Simulation summary

At the HSE06 on r2SCAN geometries level, a Zn atom (with a share of the trapped electrons; neighbours O at 1.92, 2.05 and 2.29 Å; nearest metal Ga at 2.33 Å; 4.18 Å from the defect) at interstitial H (charge -1; as a hydroxyl; nearest metals Zn at 2.4 Å, Zn at 2.4 Å, Zn at 2.5 Å, Zn at 2.6 Å and Ga at 2.7 Å) in gallium zinc oxide (amorphous, 1 Ga per 1 Zn) (remark: such values missed their lab check; a learned potential made the glass; metals trap two of the electrons; includes a lasting rearrangement of the glass) shows a ⁶⁷Zn C_Q of -30.9 MHz and an EFG asymmetry parameter η of 0.76. According to LAK on r2SCAN geometries, a Zn atom (bonded to 4 O; 3.64 Å from the defect) at interstitial H (charge -1; as a hydroxyl; nearest metals Zn at 2.2 Å, Zn at 2.2 Å, Zn at 2.6 Å, In at 2.7 Å and In at 2.9 Å) in amorphous In-Zn oxide (In:Zn = 1:2) (remark: such values missed their lab check; a learned potential made the glass; it may ionize in a larger cell; metals trap two of the electrons, and in HSE06 such forms are almost never as stable as charge +1) has a ⁶⁷Zn C_Q of 16.0 MHz.